{"formula": "Pca2₁ Hf0.5Zr0.5O2 with 18.8% Lu on cation sites, compensated by vacancies on 4.69% of O sites", "case": "stress-free, one quasi-random Hf13Zr13Lu6O61 cell, single domain, axis 1 the long one and 3 along the polarization as counted from fluorite", "xc": "hybrid DFT (HSE06)", "remark": "not checked against measurements; the polar phase is strongly distorted", "piezoelectric charge coefficient (d33) [pm/V]": -0.3, "piezoelectric charge coefficient (d31) [pm/V]": 0.3, "piezoelectric charge coefficient (d32) [pm/V]": -1.4, "piezoelectric charge coefficient (d15) [pm/V]": 2.7, "piezoelectric charge coefficient (d24) [pm/V]": 9.6, "d33,f with in-plane substrate clamping, along c [pm/V]": -0.68}
{"formula": "wurtzite Al0.83Sc0.17N with Y on 2.08% of the cation sites", "case": "stress-free, one quasi-random Al39Sc8YN48 cell, single domain", "xc": "DFT (r2SCAN)", "remark": "the same calculation in r2SCAN+rVV10 missed its lab check", "piezoelectric charge coefficient (d33) [pm/V]": 10.2, "piezoelectric charge coefficient (d31) [pm/V]": -4.0, "piezoelectric charge coefficient (d15) [pm/V]": -2.9, "d33,f with in-plane substrate clamping, along c [pm/V]": 6.71}
{"formula": "Te-alloyed polar Pca2₁ HfO2 with Te on 12.5% of cation sites", "case": "stress-free, one quasi-random Hf28Te4O64 cell, single domain, axis 1 the long one and 3 along the polarization as counted from fluorite", "xc": "DFT-PBEsol", "remark": "not checked against measurements; functionals disagree widely", "piezoelectric charge coefficient (d33) [pm/V]": -0.6, "d33,f with in-plane substrate clamping, along c [pm/V]": -2.35}
{"formula": "wurtzite AlN co-doped with Ca (8.33% of cation sites) and Hf (8.33% of cation sites)", "case": "stress-free, one quasi-random Al40Ca4Hf4N48 cell, single domain", "xc": "DFT (r2SCAN)", "remark": "the same calculation in r2SCAN+rVV10 missed its lab check", "piezoelectric charge coefficient (d33) [pm/V]": 8.5, "piezoelectric charge coefficient (d31) [pm/V]": -3.4, "piezoelectric charge coefficient (d15) [pm/V]": -3.2, "d33,f with in-plane substrate clamping, along c [pm/V]": 5.76}